Computed values

HSE06 on r2SCAN geometries predicts that a Ga atom (bonded to 5 O at 1.87 to 2.08 Å) in amorphous In-Ga-Zn oxide (In:Ga:Zn = 2:2:1) (defect-free, quenched sample 5) (remark: such values missed their lab check; a learned potential made the glass) has a gallium-71 quadrupolar coupling C_Q of -27.1 MHz. DFT-r2SCAN predicts that a Ga atom (bonded to 4 O at 1.81 to 1.87 Å) in low-density non-crystalline InGaZnO4 (mass density 5.24 g/cm³) (defect-free, quenched sample 8) (remark: such values missed their lab check; a learned potential made the glass) has a gallium-71 quadrupolar coupling C_Q of 16.5 MHz and an EFG asymmetry parameter η of 0.25. LAK on r2SCAN geometries gives a Ga atom (bonded to 5 O; 3.51 Å from the defect) at an O vacancy holding one H (charge -1; as H on metal; the missing O was bonded to 1 Ga and 2 Zn; nearest metals In at 1.6 Å, In at 1.8 Å, Zn at 1.9 Å, Zn at 3.5 Å and In at 3.6 Å) in amorphous In-Ga-Zn-O (In:Ga:Zn = 5:1:3) (remark: such values missed their lab check; a learned potential made the glass; it may ionize in a larger cell; metals trap two of the electrons, and in HSE06 such forms are almost never as stable as charge +1) a gallium-71 quadrupolar coupling C_Q of -24.6 MHz. HSE06 on r2SCAN geometries gives a Ga atom (bonded to 5 O; 3.83 Å from the defect) at an O vacancy holding two H (charge +2; as one H on metal and a hydroxyl; the missing O was bonded to 1 In and 2 Ga; nearest metals Ga at 1.6 Å, In at 2.1 Å, Ga at 2.7 Å, Ga at 3.0 Å and In at 3.2 Å) in amorphous In-Ga oxide (In:Ga = 1:1) (remark: such values missed their lab check; a learned potential made the glass) a gallium-71 quadrupolar coupling C_Q of -16.7 MHz. DFT-r2SCAN gives a Ga atom (bonded to 4 O; 3.14 Å from the defect) at interstitial H (charge +1; as a hydroxyl; nearest metals Zn at 2.4 Å, Ga at 2.5 Å, In at 2.7 Å, Zn at 2.8 Å and Ga at 3.1 Å) in amorphous In-Ga-Zn oxide (In:Ga:Zn = 2:1:1) (remark: such values missed their lab check; a learned potential made the glass; the sign means little, as η is near 1) a gallium-71 quadrupolar coupling C_Q of -19.2 MHz and an EFG asymmetry parameter η of 0.98. DFT-r2SCAN gives a Ga atom (bonded to 5 O; 3.55 Å from the defect) at interstitial H (charge -1; as a hydroxyl; nearest metals Ga at 2.6 Å, Zn at 2.7 Å, Ga at 3.1 Å, Ga at 3.2 Å and Ga at 3.3 Å) in amorphous Ga-Zn oxide (Ga:Zn = 5:1) (remark: such values missed their lab check; a learned potential made the glass; metals trap two of the electrons, and in HSE06 such forms are almost never as stable as charge +1; includes a lasting rearrangement of the glass) a gallium-71 quadrupolar coupling C_Q of -13.9 MHz and an EFG asymmetry parameter η of 0.89. DFT-r2SCAN gives a Ga atom (bonded to 4 O; 3.21 Å from the defect) at an O vacancy holding one H (charge -1; as H on metal; the missing O was bonded to 3 Ga; nearest metals Ga at 1.6 Å, Ga at 1.9 Å, Ga at 2.4 Å, Ga at 3.2 Å and Ga at 3.5 Å) in amorphous Ga2O3 (remark: such values missed their lab check; a learned potential made the glass; metals trap two of the electrons, and in HSE06 such forms are almost never as stable as charge +1) a gallium-71 quadrupolar coupling C_Q of 10.5 MHz and an EFG asymmetry parameter η of 0.71. LAK on r2SCAN geometries gives a Ga atom (bonded to 4 O; 2.44 Å from the defect) at interstitial H (charge -1; as a hydroxyl; nearest metals Ga at 2.4 Å, In at 2.4 Å, Ga at 2.4 Å, In at 2.7 Å and Ga at 2.7 Å) in amorphous indium-gallium oxide (2:1 In:Ga) (remark: such values missed their lab check; a learned potential made the glass; the structure isn't a minimum in HSE06; metals trap two of the electrons, and in HSE06 such forms are almost never as stable as charge +1) a gallium-71 quadrupolar coupling C_Q of 29.4 MHz. DFT-r2SCAN predicts that a Ga atom (bonded to 4 O; 2.80 Å from the defect) at interstitial H (charge -1; as a hydroxyl; nearest metals Zn at 2.4 Å, Zn at 2.4 Å, Zn at 2.6 Å, Ga at 2.7 Å and Ga at 2.8 Å) in amorphous In-Ga-Zn-O (In:Ga:Zn = 1:3:6) (remark: such values missed their lab check; a learned potential made the glass; metals trap two of the electrons, and in HSE06 such forms are almost never as stable as charge +1; includes a lasting rearrangement of the glass) has a gallium-71 quadrupolar coupling C_Q of 16.8 MHz and an EFG asymmetry parameter η of 0.78. HSE06 on r2SCAN geometries predicts that a Ga atom (bonded to 5 O at 1.83 to 2.20 Å) in amorphous In-Ga-Zn oxide (In:Ga:Zn = 2:1:2) (defect-free, quenched sample 2) (remark: such values missed their lab check; a learned potential made the glass) has a gallium-71 quadrupolar coupling C_Q of -32.4 MHz. LAK on r2SCAN geometries predicts that a Ga atom (bonded to 4 O at 1.83 to 1.89 Å) (the higher in coupling of 2 such) in amorphous In-Ga-Zn oxide (In:Ga:Zn = 1:2:1) (defect-free, quenched sample 2) (remark: such values missed their lab check; a learned potential made the glass) has a gallium-71 quadrupolar coupling C_Q of 19.2 MHz. DFT-r2SCAN predicts that a Ga atom (bonded to 4 O at 1.82 to 1.88 Å) in amorphous In-Ga-Zn oxide (In:Ga:Zn = 1:3:2) (defect-free, quenched sample 3) (remark: such values missed their lab check; a learned potential made the glass) has a gallium-71 quadrupolar coupling C_Q of 23.3 MHz and an EFG asymmetry parameter η of 0.42. DFT-r2SCAN gives a Ga atom (bonded to 5 O; 3.83 Å from the defect) at an O vacancy (charge 0; the missing O was bonded to 3 In and 1 Ga; nearest metals Ga at 1.6 Å, In at 1.9 Å, In at 2.4 Å, In at 2.5 Å and In at 3.7 Å) in amorphous indium-gallium oxide (3:1 In:Ga) (remark: such values missed their lab check; a learned potential made the glass) a gallium-71 quadrupolar coupling C_Q of 13.5 MHz and an EFG asymmetry parameter η of 0.11. LAK on r2SCAN geometries gives a Ga atom (bonded to 5 O at 1.90 to 2.05 Å) in amorphous In-Ga-Zn-O (In:Ga:Zn = 3:1:1) (defect-free, quenched sample 1) (remark: such values missed their lab check; a learned potential made the glass) a gallium-71 quadrupolar coupling C_Q of 16.2 MHz. LAK on r2SCAN geometries gives a Ga atom (bonded to 5 O; 3.68 Å from the defect) at interstitial H (charge -1; as a hydroxyl; nearest metals Ga at 2.4 Å, Ga at 2.5 Å, In at 2.6 Å, Ga at 2.7 Å and In at 2.9 Å) in amorphous In-Ga-Zn-O (In:Ga:Zn = 1:4:1) (remark: such values missed their lab check; a learned potential made the glass; metals trap two of the electrons, and in HSE06 such forms are almost never as stable as charge +1; includes a lasting rearrangement of the glass) a gallium-71 quadrupolar coupling C_Q of 11.6 MHz. HSE06 on r2SCAN geometries gives a Ga atom (bonded to 4 O; 3.02 Å from the defect) at an O vacancy (charge 0; the missing O was bonded to 1 Ga and 2 Zn; nearest metals Zn at 1.3 Å, Ga at 1.8 Å, Zn at 2.8 Å, Ga at 3.0 Å and Zn at 3.1 Å) in amorphous Ga-Zn oxide (Ga:Zn = 2:1) (remark: such values missed their lab check; a learned potential made the glass; includes a lasting rearrangement of the glass) a gallium-71 quadrupolar coupling C_Q of 20.7 MHz.